DFT results

We ran DFT-HSE06 on CsLi2Br3 (cesium lithium bromide) [P-4m2] and found that its bulk modulus is 17 GPa.

We ran DFT-r2SCAN on LuFeSi [P-62m] (remark: doubtful) and found that its bulk modulus is 104 GPa.

We ran DFT-HSE06 on Ba2GeTe3 [P-3m1] (on the lattice of Ba2SnTe3) and found that its bulk modulus is 28 GPa.

When RbBaP (rubidium barium phosphide) [F-43m] is calculated with DFT-PBEsol, the bulk modulus is 25 GPa.